{"compound": "beta-silicon nitride", "system": "pair made of a Mg atom occupying a Si lattice site and a Ge atom occupying a Si lattice site (Mg_Si–Ge_Si), charge -1, spin 1/2, about Cs symmetry, nucleus: Si with 4 N at 1.72 to 1.73 Å, 1.73 Å from the atom with the most spin", "method": "DFT-HSE06", "net spin within the atom's Voronoi cell [electrons]": 0.005, "s-orbital spin population in the atom's PAW sphere [electrons]": -0.003, "net p-electron spin within the atom's projector augmented-wave sphere [electrons]": -0.007, "atomic d spin population ρd (PAW sphere) [electrons]": 0.008}
{"compound": "the gas-phase protolysis SiF4 + H2O2 → SiF3OOH + HF", "method": "ωB97M-V//ωB97X-D3(BJ)", "Eckart tunnelling correction κ for the highest-energy TS at 100 °C": 1.5, "Eckart tunnelling correction κ for the highest-energy TS at 200 °C": 1.3, "Eckart tunnelling correction κ for the highest-energy TS at 300 °C": 1.2, "Eckart tunnelling correction κ for the highest-energy TS at 400 °C": 1.1}
{"compound": "the reactant complex of the gas-phase protolysis HfFI3 + HF → HfF2I2 + HI", "system": "singlet", "method": "PBE0-D3(BJ)//ωB97X-D3(BJ)", "remark": "not checked against measurements", "enthalpy relative to the separated reactants at 298 K [kJ/mol]": -25.9}
{"compound": "clean β-Ga2O3(010) slab", "system": "surface O atom (bonded to 2 Ga, and to B of the adsorbate; level with the adsorbate-free surface's top heavy atom) beside reacted BCl3 (split into BCl2 (on Ga and O) and Cl (on Ga)), 0.73 nm⁻² coverage", "method": "r²SCAN+rVV10", "remark": "the surface is metastable, as it has a lower form; other products may be lower", "minimum bond distance r_min(O–Ga) [Å]": 1.94, "d_max(O–Ga) [Å]": 1.98, "length of the O-B bond to the adsorbed species [Å]": 1.44}
{"compound": "OH-terminated amorphous SiO2 (4.1 OH nm⁻²)", "system": "band of the bend of OH bonded to Si (mixed with the motion of the slab's own bonds; the 2nd highest in wavenumber of 3 such; one mode per cell) at the reacting site after the step O-H* + O-MoCl4* → (O)2MoCl3* + HCl (earlier: MoCl5 binds at O-H and loses Cl as HCl), cell area 1.5 nm²", "method": "DFT-PBEsol", "remark": "not checked against measurements; one small patch, and a learned potential made the glass; another conformer than in r2SCAN+rVV10; the product may have lower forms", "absolute IR intensity A per cell (E-field perpendicular to the surface) [km/mol]": 18}
{"compound": "amorphous Al3O3N", "system": "one Ne atom, at one cell's bottleneck, in a ring of 5 Al, 1 N and 4 O atoms, centred 1.8 Å from the nearest atom of the undisturbed glass, closest contact Ne to O 2.22 Å", "method": "r²SCAN on r²SCAN+rVV10 geometries", "remark": "not checked against measurements; a learned potential made the glass; bonds of the glass change", "gas permeation barrier, taken as the maximum insertion energy along the easiest path through the glass with respect to the free gas [eV]": 2.30, "Ea for diffusion (highest transition state on the easiest route through the glass vs. the most stable site) [eV]": 1.33}
{"compound": "Ga dangling bond (backed by three N) after F addition, near the Si3N4/GaN(1-100) interface", "system": "depth in GaN = 0.6 Å, relative to interface 1", "method": "HISS", "remark": "one site in one model; shallow levels aren't counted; a lower structure may be missing; the passivant also bonds to other atoms; the carrier is trapped on other atoms nearby", "thermodynamically stable charge state for EF at the GaN valence band maximum [e]": 2, "thermodynamically stable charge state at EF = E_CBM in GaN [e]": 0.00}
{"compound": "substitutional P on the Sc sublattice at the Al3Sc(111)/Si-terminated 3C-SiC(111) coincidence interface", "system": "area per solute 1.16 nm², supercell with 4:13 surface cells, rotation angle 13.9°, in-plane strains in SiC of 4.1% and 4.1%", "method": "DFT-r2SCAN", "remark": "this method missed its lab check; an idealized interface, with no sites tried inside the SiC; the conductor would break within itself first", "change in ideal work of separation per segregant atom, Rice-Wang thermodynamic model, segregant on the Al3Sc fracture surface (negative if embrittling) [eV]": 0.91, "W_sep(segregated) − W_sep(clean) per unit area, solute on the Al3Sc fracture surface [J/m2]": 0.13}